Calculated properties

- near-interface Si vacancy in SiO2/Si0.75Ge0.25(001) with the Si0.75Ge0.25 strained to match Si, depth in Si0.75Ge0.25 = 8.9 Å relative to interface 2, first-shell neighbours 1×Ge, 3×Si: r²SCAN (remark: one site in one model; a nearby site is lower; a lower state of another sort isn't counted; not converged with the cell's size; the same calculation in HSE06 missed its lab check) ε(0/-1) − E_VBM, Si0.75Ge0.25 0.21 eV, ε(-1/-2) − E_VBM, Si0.75Ge0.25 0.38 eV